Computed values

crystal & space group & case & theory & result \\
\hline
TaSbO$_{5}$ & P4/n, #85 & - & r²SCAN & effective mass of electrons 0.54 m₀ \\
TiTa$_{3}$V$_{2}$N$_{6}$ & R32, #155 & lattice fixed to that of TiTa$_{3}$Nb$_{2}$N$_{6}$ & HSE06 & computed energy gap 0.00 eV \\
Hg$_{2}$Zn$_{4}$S$_{3}$Se$_{3}$ & P3m1, #156 & - & SOGGA & average volume per atom 22.6 Å³ per atom \\
CdZn3O4 & R3m & at 3 GPa & mBEEF & average volume per atom 12.9 Å³ per atom \\